{"formula": "LiScC", "sg": "F-43m", "xc": "GGA-PBEsol", "remark": "without LO-TO splitting", "top optical phonon [cm-1]": 516}
{"formula": "hcp nickel", "xc": "BLYP", "remark": "without LO-TO splitting", "top optical phonon [cm-1]": 254}